1. luzonite Ga3AlAs4 (P-43m), vanadium (V, which isn't a vacancy) on Ga's site, an ordered alloy: DD-RSH-CAM (remark: less sure for a partly filled d or f shell; this method missed its lab check) (−/0) thermodynamic transition level above the valence band edge 1.21 eV, (−/0) thermodynamic transition level below the conduction band edge 0.69 eV
2. reaction Al(CH3)3* → Al(CH3)2* + CH3* on Al-terminated γ-TiAl(110) precovered with 17.5 F per nm², surface cell area 1.37 nm²: harmonic transition-state theory on optB88-vdW//rev-vdW-DF2 (remark: the same calculation in rev-vdW-DF2 missed its lab check on clean surfaces' barriers; the surface itself rearranges; an adsorbed state may be short-lived; the layer has a lower arrangement that the search missed; the barrier may be too high, as the path starts above the reactants' lowest state; the search may have missed a lower arrangement of the layer; may include a further rebuilding of the surface) 200 °C forward rate constant, log10(k/s⁻¹) 4.6, 300 °C forward rate constant, log10(k/s⁻¹) 5.9, 400 °C forward rate constant, log10(k/s⁻¹) 6.8
3. beta-gallia, N-Hf pair ($\mathrm{N_{O}}$–$\mathrm{Hf_{Ga}}$), charge-state-specific ground-state geometry: DFT-HSE06 (remark: the pair may not be bound; not checked against measurements) ΔE$_{form}$ at ε$_{vol}$ = -1.5% (hydrostatic), q = +2, E$_F$ at VBM 186 meV, ΔE$_{form}$ at ε$_{vol}$ = +1.5% (hydrostatic), q = +2, E$_F$ at VBM -184 meV, change in defect formation energy at -2% biaxial strain in the (001) plane for charge state +2, with the Fermi level at the VBM 700 meV, change in defect formation energy at +2% biaxial strain in the (001) plane for charge state +2, with the Fermi level at the VBM -464 meV, strain-induced shift in formation energy for charge state q = +2 with E$_F$ at the valence band maximum, uniaxial stress along [100], ε = -1% 134 meV, strain-induced shift in formation energy for charge state q = +2 with E$_F$ at the valence band maximum, uniaxial stress along [100], ε = +1% -126 meV
4. amorphous InGaZnO_x (In/Ga/Zn molar ratio 1/3/6), O atom (bonded to 1 Ga and 3 Zn; 2.74 Å from the defect) at an O vacancy with one H 2.9 Å away (charge -1; as H on metal; the missing O was bonded to 1 Ga and 2 Zn; the metals nearest to the vacant site are Ga at 1.5 Å, Zn at 1.7 Å, Zn at 1.8 Å, Zn at 2.7 Å and Ga at 3.3 Å): DFT-r2SCAN (remark: not checked against measurements; a learned potential made the glass; metals trap two of the electrons, and in HSE06 such forms are almost never as stable as charge +1; without the cell's charged background, about 0.2 eV higher per unit of positive charge; with the core hole its sign may differ) O 1s XPS binding energy shift (initial-state approximation) referenced to the mean of all O sites in the defect-free film 0.09 eV, ΔE$_B$(O 1s, initial state) with respect to the same site in the defect-free cell -0.08 eV
5. O migration toward the interior of CoAl at its Al/Co-terminated (110) facet, weakest-bound of 3 O adatoms per supercell (4.4 atoms/nm²), from its preferred subsurface site in the top 2.15 Å to its preferred site 2.15 to 4.3 Å below the surface, others still adsorbed: rev-vdW-DF2 (remark: not checked against measurements; not the effective barrier, as the route passes a lower minimum that would trap the atom) energy of the saddle point relative to the starting site, without zero-point energy 1.42 eV
6. pristine Mo(110) slab, band of the antisymmetric W-C stretch of C bonded to O and W (one mode per cell) at the reacting site after the step W(CO)6 → W(CO)5* + CO*, cell area 1.1 nm²: DFT-PBEsol (remark: the product may have lower forms) bond length averaged over the stretching bonds 2.025 Å
7. amorphous Ga-Zn oxide (Ga:Zn = 2:1), Ga atom (bonded to 5 O at 1.86 to 2.09 Å), defect-free, quenched sample 3: LAK on r2SCAN geometries (remark: such values missed their lab check; a learned potential made the glass) C_Q(⁷¹Ga) -11.0 MHz
8. bare Pt(111), I atom (bonded to 3 Pt of the surface; one of 2 alike) of reacted SiH2I2 (split into SiH (on Pt), H (on Pt) and 2 × I (on Pt)), coverage 0.94 per nm²: PBEsol ΔSCF on r2SCAN+rVV10 geometries (remark: its lab check passed, but had no case like this; other products may be lower) I 3d5/2 binding energy (referenced to the Fermi level, calibrated to one measured line) 619.64 eV
9. polar orthorhombic (Pca21) ZrO2 with La on 6.25% of the cation sites and compensating vacancies on 1.56% of the O sites, (001) film at -2% biaxial strain, one quasi-random Zr30La2O63 cell, uniform polarization reversal with oxygen crossing the cation planes, through Pbcm: HSE06 on r2SCAN+rVV10 geometries (remark: not checked against measurements) activation barrier for ferroelectric switching 138.8 meV per formula unit
10. Ir (Fm-3m), solute Co on the (111) surface, unreconstructed, with the B step (close-packed, with a triangular microfacet), on the vicinal (332) surface with terraces 12.5 Å wide, one Co per 8.1 Å of step, with Co in place of a top-layer Ir atom in the terrace's middle: DFT-PBEsol (remark: converged only to about 0.04 eV) WF shift vs. the pristine surface 0.14 eV
11. pre-reactive complex for the protonolysis reaction In(CH$_3$O)(CH$_3$)$_2$ + CH$_3$OH → In(CH$_3$O)$_2$(CH$_3$) + CH$_4$ in the gas phase, singlet spin state: PW6B95-D3(BJ)//ωB97X-D3(BJ) (remark: not checked against measurements) ΔH(298 K) relative to separated reactants -60.8 kJ mol⁻¹
12. β-Si3N4(0001) with 6.0 NH2 and 6.0 NH per nm², band of the N-H stretch of hydrogen-bonded NH bonded to two Si (one mode per cell) at the reacting site after the step Ru(chd)(CO)3 → Ru(chd)(CO)2* + CO (chd = 1,3-cyclohexadiene), 1.5 nm² cell: r2SCAN+rVV10 (remark: such values missed their lab check in r2SCAN+rVV10; the product may have lower forms; rough for a hydrogen-bonded group) fundamental frequency in the Morse oscillator model 3341 1/cm
13. clean InAs (110) facet, reaction H2S(g) → SH* + H* (dissociative adsorption; SH goes to the In atom and H to the As atom) at two bonded surface atoms (bare In and bare As), 1.57 nm² surface cell: transition-state theory on HSE06-D3(BJ)//r2SCAN+rVV10 (remark: r2SCAN+rVV10 missed its lab check on barriers) decadic logarithm of the rate per available site in 1/s, from the gas phase over the barrier, at 1 Torr and 400 °C 1.2, decadic logarithm of the rate per available site in 1/s, from the gas phase over the barrier, at 1 Torr and 550 °C 1.5, decadic logarithm of the rate per available site in 1/s, from the gas phase over the barrier, at 1 Torr and 700 °C 1.7, log10 of the rate coefficient in s⁻¹ for crossing the barrier out of the adsorbed state at 400 °C 5.5, log10 of the rate coefficient in s⁻¹ for crossing the barrier out of the adsorbed state at 550 °C 6.8, log10 of the rate coefficient in s⁻¹ for crossing the barrier out of the adsorbed state at 700 °C 7.8
14. GaP (F-43m) with Sn replacing 1.56% of the Ga atoms (3.9×10²⁰ cm⁻³), neutral dopants on a regular lattice, r2SCAN cell of the dopant-free crystal, SOC off: DFT-r2SCAN (remark: not checked against measurements) doping-induced valence band edge shift (aligned at the host cores) -0.018 eV, retained spectral weight at the valence band maximum (VBM) 100 %, Sn character of the VBM 0.3 %, CBM shift upon doping, with host-core alignment -0.046 eV, spectral weight P$_{Km}$(k) of the conduction band edge state 97 %, Sn-projected weight of the conduction-band edge 4.4 %
15. wurtzite AlN (P63mc), Ca on Al's site next to a vacancy of N, net spin 1 μB at charge +1 and 0 μB at charge 0: DD-r2SCAN (remark: such values missed their lab check) luminescence band width at 0 K for capture of an electron by the defect with charge +1 0.50 eV, luminescence band width at 0 K for capture of a hole by the defect with charge 0 0.52 eV
16. BCl$_2$OH + H$_2$O → BCl(OH)$_2$ + HCl (gas-phase protonolysis): transition-state theory with Eckart tunneling on ωB97M-V//ωB97X-D3(BJ) (remark: this method missed its lab check on rates) log₁₀ of the rate coefficient in cm³ molecule⁻¹ s⁻¹ at 100 °C in the high-pressure limit -19.9, log₁₀ of the rate coefficient in cm³ molecule⁻¹ s⁻¹ at 200 °C in the high-pressure limit -18.6, log₁₀ of the rate coefficient in cm³ molecule⁻¹ s⁻¹ at 300 °C in the high-pressure limit -17.7, log₁₀ of the rate coefficient in cm³ molecule⁻¹ s⁻¹ at 400 °C in the high-pressure limit -17.0
17. inward hydrogen diffusion at Mo$_3$Si(110) (Si-terminated), weakest-bound adatom at 10.3 H/nm² coverage (7 per cell), other adatoms staying on the surface, most stable surface site → most stable site within 2.15 Å below the surface, tunneling neglected: rev-vdW-DF2 + harmonic transition-state theory (remark: not checked against measurements; a lower route may have been missed) log₁₀[k(200 °C)/s⁻¹] 2.2, log₁₀[k(300 °C)/s⁻¹] 4.1, log₁₀[k(400 °C)/s⁻¹] 5.4
18. scandium- and hydrogen-doped HfO$_2$ in the nonpolar Pbcn o-phase (3.12% of cation sites and 1.56% of anion sites, respectively), σ = 0, single SQS configuration, Hf$_{31}$ScO$_{63}$H: DFT (LDA) (remark: not checked against measurements) energy referenced to the polar Pca21 structure 130.2 meV per formula unit
19. monoclinic zirconium oxide (P2$_1$/c), vacancy-Ca pair ($\mathrm{Vac_{O}}$–$\mathrm{Ca_{Zr}}$), defect charge +1, S = 1/2, O position (3 × Zr, d$_{avg}$ = 2.09 Å), ~C1 point symmetry: DFT-HSE06 (remark: this charge is never the stable one) net unpaired spin on all calcium atoms combined 0.00 electrons, net unpaired spin on all oxygen atoms combined 1.03 electrons, net unpaired spin on all zirconium atoms combined -0.03 electrons
20. copper (Fm-3m), ordered alloy with Mg substituting for 1 of 16 Cu atoms, neutral Cu$_{15}$Mg cell of space group Im-3m, uniaxial tension along [110], other stress components relaxed: DFT-r2SCAN volume change at 8.1% tensile strain 1.5 %, volume change at 8.8% tensile strain 1.5 %, volume change at 10% tensile strain 1.3 %
21. ZrSiO4 (I41/amd), P on Si's site next to a vacancy of Si, charge 0, spin 1/2, about Cs symmetry, nucleus: Zr with 8 O at 2.11 to 2.27 Å, 4.83 Å from the atom with the most spin: PBEsol on HSE06 geometries (remark: the isotropic part is numerically unsure by about 3 MHz; the isotropic part lacks core polarization) ⁹¹Zr Fermi contact term A$_{iso}$ 0.37 MHz
22. amorphous In-Ga oxide (In:Ga = 1:5), O atom (bonded to 3 Ga; 3.96 Å from the defect) at an O vacancy (charge 0; the missing O was bonded to 1 In and 2 Ga; nearest metals Ga at 1.3 Å, Ga at 1.4 Å, In at 2.6 Å, Ga at 3.3 Å and In at 3.7 Å): DFT-r2SCAN (remark: such values missed their lab check; a learned potential made the glass) nuclear quadrupole coupling constant C_Q of ¹⁷O 5.64 MHz, electric field gradient asymmetry parameter 0.59
23. diffusion of the pair of substitutional Si and a vacancy on Ta sites along the (11-22) twin boundary in WC-type TaN: DFT-PBEsol (remark: not checked against measurements; not relaxed in its magnetic state) segregation energy of the defect from the TaN lattice interior (negative = trapped at the boundary) -3.21 eV
24. α-Al2O3 (R-3c), Bi on Al's site, charge -1, spin 1/2, about C3 symmetry, nucleus: Al with 6 O at 1.91 to 1.93 Å, 3.12 Å from the atom with the most spin: DD-PBE0 on HSE06 geometries quadrupole coupling constant C$_Q$(²⁷Al) 1.89 MHz, N↑ − N↓ in the atom's Voronoi cell 0.000 electrons
25. Si(100)-(2×1), with one H on each dimer atom, etch step (*Si)2(*SiH)SiBr + Br2(g) → (*Si)2SiBr2 + *SiHBr (Br2 breaking the Si-Si dimer bond), 1.18 nm² cell: HSE06-D3(BJ)//r2SCAN+rVV10 with a ωB97M-V cluster correction (remark: not checked against measurements) adsorption energy E$_{ads}$ before reaction (negative = exothermic) -0.41 eV
26. α-quartz silicon dioxide (P3$_2$21), K-B pair ($\mathrm{K_{i}}$–$\mathrm{B_{Si}}$), charge-state-specific ground-state geometry: DD-r2SCAN (remark: the supercell may bias an open shell's anisotropy; not checked against measurements) strain derivative of the defect formation energy, dE_f/dε, for biaxial tension in the (001) plane, q = +1, E$_F$ at the VBM -147 meV/%, lowest slope of formation energy vs. tensile strain among defect orientations, uniaxial stress along [100], charge +1, Fermi level at the valence band maximum -118 meV/%, max. dE_f/dε over orientations (uniaxial stress ∥ [100], tensile ε > 0, q = +1, E$_F$ = E$_{VBM}$) 14 meV/%
27. amorphous In-Ga-Zn oxide (In:Ga:Zn = 2:1:1), O atom (bonded to 2 Ga and 2 Zn; 2.90 Å from the defect) at an O vacancy holding one H (charge -1; as H on metal; the missing O was bonded to 1 Ga and 2 Zn; nearest metals Zn at 1.6 Å, Ga at 1.6 Å, Zn at 2.6 Å, Zn at 2.7 Å and Zn at 3.4 Å): HSE06 on r2SCAN geometries (remark: such values missed their lab check; a learned potential made the glass; it may ionize in a larger cell; metals trap two of the electrons, and in HSE06 such forms are almost never as stable as charge +1) nuclear quadrupole coupling constant C_Q of ¹⁷O -2.29 MHz
28. bromellite (beryllia), N on the O site, in the q = -1 charge state: HSE06 (partly with r2SCAN force constants) + T-matrix (remark: not checked against measurements; the defect's scattering is probably a little low; a charged defect's resonance can depend on the cell's size; the change in the bonds probably reaches beyond the atoms calculated) lowest resonance frequency in phonon scattering from the phase shifts, including broad resonances 18 THz
29. ordered Hf$_{0.5}$Zr$_{0.5}$O$_2$ (Pc), Y-F pair ($\mathrm{Y_{Zr}}$–$\mathrm{F_{O}}$), polar orthorhombic phase, Hf and Zr in alternate (001) planes, charge +1, spin 1/2, on the O site with 1 Hf and 2 Zr at a mean 2.11 Å, about C1 symmetry, nucleus: O with 2 Hf at 2.05 to 2.29 Å and 1 Zr at 2.17 Å, 2.39 Å from the atom with the most spin: DD-PBE0 on HSE06 geometries (remark: a lower, rearranged state exists) Fermi contact hyperfine coupling a$_{iso}$ of ¹⁷O -31.9 MHz, anisotropic ¹⁷O hyperfine coupling constant b (A∥ = a + 2b) -43.8 MHz, ¹⁷O quadrupole coupling constant -4.36 MHz, N↑ − N↓ in the atom's Voronoi cell 0.268 electrons
30. sixfold-coordinated site on ScF$_3$(100), reaction Sc* + F* + SiBr4(g) → ScBr* + SiFBr3(g) at a top Sc atom (originally bonded to 6 F), 1.62 nm² surface cell: RPBE//r2SCAN+rVV10 (remark: not checked against measurements) ΔE of ligand uptake -0.17 eV
31. rutile stannic oxide (P4$_2$/mnm), Zn-N pair ($\mathrm{Zn_{Sn}}$–$\mathrm{N_{O}}$), charge state 0, total spin 1/2, approximate point group C1: DD-PBE0 on HSE06 geometries net unpaired spin on all nitrogen atoms combined 0.69 electrons, net unpaired spin on all oxygen atoms combined 0.30 electrons, net unpaired spin on all tin atoms combined 0.00 electrons, net unpaired spin on all zinc atoms combined 0.01 electrons
32. In on Hf's site near the interface of amorphous HfO2 on amorphous InGa3Zn2O8, 5.7 Å into the amorphous HfO2 from interface 2, at a site bonded to 7 O: TASK (remark: one site in one model; one charge is only metastable; the glass itself may hold the carrier; includes a wider rearrangement of the stack; the same calculation in HSE06 missed its lab check) ε(0/-1) − E$_{VBM}$, a-InGa$_3$Zn$_2$O$_8$ -0.66 eV